We ran vdW-DF on cubic Mn8Ru4SiGe3 [P-43m] (remark: doubtful: it includes the strain energy of another functional's geometry) and found that its energy relative to the composition-weighted average of Mn2RuSi and Mn2RuGe in their F-43m forms is 1.588 meV atom⁻¹.
When cubic Mn8Ru4Si3Ge [P-43m] is calculated with vdW-DF (remark: doubtful: it includes the strain energy of another functional's geometry), the energy relative to the composition-weighted average of Mn2RuSi and Mn2RuGe in their F-43m forms is 2.099 meV atom⁻¹.